Calculations on the gas-phase reaction MoBr2 → MoBr + Br with PBE0-D3(BJ) yield a Mo-L bond length in the reactant (L = leaving ligand, bound through Br) of 2.406 Å, a total WMBO to the leaving ligand of 0.97, a relaxed force constant of the dissociating bond of 206 N/m, an atoms-in-molecules (AIM) charge on the leaving ligand in the reactant of -0.53 e and an electronic bond dissociation energy without fragment relaxation of 334 kJ mol⁻¹.